Simulation summary

Within DFT (PBEsol), Mg3AuAg2 (P4/mmm) is found to have a heat of formation of -0.37 eV atom⁻¹. Within r2SCAN+D3(BJ)-ATM, monoclinic K2HSI (#11) is found to have a heat of formation of -1.33 eV atom⁻¹.